Calculated properties

Calculations on CoIr<sub>9</sub>Ru<sub>2</sub> (No. 123) with GGA-PBEsol yield a calculated band-gap energy of 0.00 eV. Calculations on CuLa<sub>2</sub>N<sub>3</sub> (No. 71) (-1.2% biaxial strain in the (100) plane) with r2SCAN meta-GGA yield a calculated band-gap energy of 0.00 eV. Calculations on MgPt<sub>5</sub>Sn (No. 123) with GGA-PBEsol yield a calculated band-gap energy of 0.00 eV. With r2SCAN meta-GGA, we obtain for Al<sub>5</sub>Co<sub>3</sub>GeNi<sub>3</sub> (No. 35) (on the lattice of Co3Ru3Al5Ge) a calculated band-gap energy of 0.00 eV.